Computed values

According to HSE, Ir2LaZr2 [No. 139] (at 1 GPa) has a density of states within about 0.2 eV of the Fermi energy of 0.620 states/eV per atom.
According to DFT-LDA, AgAlTe2 [No. 166] has a density of states within about 0.2 eV of the Fermi energy of 0.374 states/eV per atom, an average band velocity magnitude at E_F of 5.862 10⁵ m/s, a Drude plasma energy ħω_p averaged over directions of 3.780 eV, a bare in-plane plasma frequency ω_p,ab of 3.667 eV, a Drude ħω_p (c-axis component) of 3.995 eV and a (ρλ)_avg over directions of 21.66 10⁻¹⁶ Ω m².